Formula; System; Functional; Remark; Result
reaction Al(EtCp)Cl2* → Al(EtCp)Cl* + Cl* on Al/Ir-terminated IrAl(110); -; r²SCAN+rVV10//rev-vdW-DF2; the same calculation in rev-vdW-DF2 missed its lab check; "energy barrier for the surface reaction from the adsorbed initial state 0.46 eV; transition-state energy referenced to the vapor-phase reactant -3.16 eV"
substitutional defect Te_W in an unsupported 2H-WTe₂ sheet one monolayer thick; -; HSE06; -; "thermodynamically stable charge state with the Fermi level at mid-gap 0.00 e; highest stable charge state 1 e; stable charge state, min. -1 e"
clean NiO(100) surface; reaction Ni(acac)* + Hacac(g) → Ni(acac)2* + H* (on O) at a top Ni atom (originally bonded to 5 O), 1.38 nm² surface cell; ωB97M-V//r²SCAN+rVV10; "not checked against measurements; crowded by its periodic images"; ligand uptake energy (negative = exothermic) -1.36 eV
Sb-doped Ge (Fd-3m, 3.12 at.% substitutional Sb, 1.4×10²¹ cm⁻³); periodic neutral impurities, r2SCAN lattice of the undoped host, spin-orbit coupling neglected, conduction band minimum taken at the L point; TASK on r²SCAN geometries; "the same calculation in HSE06 missed its lab check; the band edge that is followed isn't the host's outermost in this method"; calculated change in Eg on adding as many electrons to the undoped host in jellium -0.023 eV
Al(NMe2)3 adsorbed on bare Co(0001); coverage 0.68 per nm², intact; vdW-DF2; "the same calculation in r2SCAN+rVV10 missed its lab check; counts from the monomer, though the vapour can be largely dimers"; adsorption energy (negative if bound) -1.18 eV
Br substituting for one Si atom at a depth of 1.5 Å in Si-terminated IrSi(011); b < a < c setting; RPBE on rescaled rev-vdW-DF2 geometries; "the same calculation in rev-vdW-DF2 missed its lab check on pure metals; metastable, as the impurity lies over 1 eV lower away from the site; reference state: a whole plane shifted sideways, so it may depend on the slab's size"; impurity segregation energy, E(this site) − E(same site type 4.5 Å deep) 0.04 eV
rutile TiO₂; O-site vacancy, charge +1, spin 1/2, about Cs symmetry, nucleus: Ti with 6 O at 1.99 to 2.05 Å, with the most spin; HSE06; "not checked against measurements; the defect's images may have set the spin's place; its structure isn't quite that of the measured centre"; "e²qQ/h of ⁴⁷Ti 35.1 MHz; EFG asymmetry (Vxx − Vyy)/Vzz 0.15"
the gas-phase reaction Al(CH3CH(CH3)O)(CH3)2 + Si(OCH3)(OSiH3)3 → Al(OSi(OSiH3)3)(CH3)2 + CH3CH(CH3)OCH3; "second reactant: a molecular model of a methoxy group; surface modeled: silica"; transition-state theory with Eckart tunneling on PBE0-D3(BJ)//ωB97X-D3(BJ); not checked against measurements; "log10 k_HPL at 100 °C (k in cm³/molecule/s) -35.6; log10 k_HPL at 200 °C (k in cm³/molecule/s) -31.9; log10 k_HPL at 300 °C (k in cm³/molecule/s) -29.4; log10 k_HPL at 400 °C (k in cm³/molecule/s) -27.6"
clean Cu(111); "reaction [C2H3O2]* + Hf(NO3)4 → NO3* + [C2H3O2]Hf(NO3)3* at a full inhibitor layer of acetic acid (bound by AcOH → C2H3O2* + ½ H2; 6.7 per nm²), less one molecule per cell,, 1.48 nm² surface unit cell, gas-phase pressure of 10 Pa"; transition-state theory on r²SCAN+rVV10; "not checked against measurements; from a constrained structure, not a true saddle; the top may be a constrained point on the way into the layer; with estimated vibrations"; "log10 of the prefactor of the reaction from the adsorbed state in s⁻¹ at 250 °C 13.0; log10 of the forward rate constant from the adsorbed state (s⁻¹) at 250 °C 10.6"
OH-terminated α-cristobalite SiO₂(101) with 4.9 single Si-OH groups per nm²; band of the O-H stretch of OH bonded to Si (one mode per cell) at the reacting site before the step O-SiH3* + H2O → O-SiH2(OH)* + H2 (earlier: SiH3(NiPr2) binds at O-H and loses NiPr2 as HNiPr2), cell area 1.6 nm²; PBEsol; not checked against measurements; infrared intensity per cell for polarization perpendicular to the surface 69 km/mol
elementary step SiI₃N(C(CH₃)(NCH₃))(CH₃)* → SiI₃* + Me-amd* over Si-terminated RhSi(011) (structure type MnP, b < a < c setting); Me-amd: N,N'-dimethylacetamidinate; RPBE//rev-vdW-DF2; "only an estimate, as no saddle converged; a reactant or product has no intact minimum; further bonds break past the saddle"; transition-state energy referenced to the vapor-phase reactant 1.20 eV
zinc blende Al0.83Sc0.17N with Y on 12.5% of the cation sites; stress-free, one quasi-random Al34Sc8Y6N48 cell; r2SCAN; the same calculation in HSE06 missed its lab check; calculated band gap (counting any defect levels) 3.21 eV